DFT results

Task: estimate the HSE result for BaLiN (space group Pnma).
Answer: computed energy gap 1.3 eV